First-principles data

## In<sub>2</sub>N<sub>3</sub>Sc [P3m1, no. 156], (0001) plane strained biaxially by +2%
GGA-PBEsol results
volume: 15.4 Å³/atom

## AgNaSe [F-43m, no. 216]
GGA-PBEsol results
volume: 22.2 Å³/atom